| crystal | symmetry | system | method | remark | result |
|---|---|---|---|---|---|
| orthorhombic BiF2Cl | Cmcm, #63 | (001) facet, 7.2 Å thick | HSE06 | - | E_vac − E_CBM 4.27 eV |
| hexagonal Mo5Ge3C | P6_3/mcm, #193 | rhenium-on-molybdenum substitution (8-fold site), substitution level 1/20 | r2SCAN | - | density of states within about 0.4 eV of the Fermi energy 0.681 states/eV per atom |
| monoclinic Hf2NiGeSi | C2/m, #12 | - | SevenNet-l3i5 (machine-learned potential) | - | modulus of rigidity (Hill average) 65.21 GPa; VRH Young's modulus 172.7 GPa; Voigt-Reuss-Hill Poisson ratio ν_VRH 0.324; polycrystalline longitudinal elastic wave velocity v_l 4.851 km/s; S-wave velocity of the polycrystalline material 2.476 km/s; Debye temperature Θ_D from the average sound velocity 326.9 K |
| orthorhombic CsTlCu2Cl4 | I222, #23 | (100) facet, 14.7 Å thick | r2SCAN | - | VBM depth below vacuum 5.62 eV |
| NbTe4 | C2/c | Cd substituting for Nb, 1 in 6 | BLYP | doubtful: it includes the strain energy of another functional's geometry | ΔE_sub 1.97 eV |
| monoclinic K2MgZrSe2S2 | P2/m, #10 | - | r2SCAN | - | mean atomic volume 24.7 Å³/atom |
| hexagonal Sc3PtZn3Si2 | P-62m, #189 | (10-10) facet, 5.6 Å thick | HSE12s | - | work function Φ 3.51 eV |
| Nb3Al2C | P4132 | B substituting for C, 1 in 4 | r2SCAN | - | a-axis lattice constant 7.120 Å; average nearest-neighbor distance at the 6-coordinate dopant site 2.268 Å; relative change in volume per atom 1.054 % |
| monoclinic Ag2MnCr2S6 | C2/m, #12 | (010) facet, 5.1 Å thick | HSE06 | doubtful | VBM depth below vacuum 5.65 eV |
| tetragonal Mg5Zn4Al4 | I4/m, #87 | (101) facet, 3.8 Å thick | HSE06 | - | work function Φ 3.72 eV |
| monoclinic Au4In4Sn3Bi | Pm, #6 | - | PBEsol | - | polycrystalline longitudinal elastic wave velocity v_l 2.766 km/s; S-wave velocity of the polycrystalline material 1.081 km/s; Debye temperature Θ_D from the average sound velocity 125.7 K |
| tetragonal TlGa3S4 | I422, #97 | - | LDA | doubtful: the cell and its end members may not have kept one structure | energy of mixing ΔE_mix (reference states: TlS and GaS, both in space group I4/mcm) -109.8 meV/atom |
| cubic Ti2MoCu | Fm-3m, #225 | (110) facet, 6.5 Å thick | rev-vdW-DF2 | doubtful: it includes the strain energy of another functional's geometry | specific surface energy 2.31 J m-2 |
| monoclinic Au8CuGe2 | C2/m, #12 | (010) facet, 16.0 Å thick | HSE06 | - | work function Φ 4.77 eV |
| monoclinic MgV2Cl6 | C2/m, #12 | neutral vanadium vacancy, 27 atoms per supercell | LC-ωPBE | not the ground state | total magnetic moment per cell 13 μ_B; highest spin moment of any atom 2.669 μ_B |
| monoclinic Nb2WS6 | C2/m, #12 | - | rVV10 | - | mean atomic volume 19.9 Å³/atom |
| hexagonal La3Co3Sb | P6_3/m, #176 | (0001) facet, 8.5 Å thick | PBEsol | - | work function Φ 2.91 eV |
| tetragonal SrLa4Se5 | I4/mmm, #139 | (100) facet, 8.5 Å thick | vdW-DF3-opt1 | - | density of states within about 0.2 eV of the Fermi energy 0.669 states/eV per atom |
| rhombohedral Rh3Te8 | R-3, #148 | bromine-on-tellurium substitution (4-fold site), substitution level 1/24 | r2SCAN | - | ΔE_sub 0.49 eV |
| tetragonal TiCo2Ni3Al4 | P4mm, #99 | lead-on-aluminum substitution (site 3 of 4), substitution level 1/16 | PBEsol | - | ΔE_sub 2.90 eV |
| orthorhombic CdZn4S3Te2 | Imm2, #44 | (010) facet, 8.1 Å thick | r2SCAN+D3(BJ) | doubtful: it includes the strain energy of another functional's geometry | specific surface energy 0.49 J m-2 |
| rhombohedral Sr2Ca2MgIn3 | R3m, #160 | - | HSE06 | - | mean atomic volume 31.7 Å³/atom |
| orthorhombic copper germanium selenide | - | platinum-on-germanium substitution, substitution level 1/5 | HSE06 | - | ΔE_sub 1.30 eV |
| tetragonal Ti2WRh | P4/mmm, #123 | (110) facet, 8.7 Å thick | HSE03 | - | density of states within about 0.2 eV of the Fermi energy 0.825 states/eV per atom |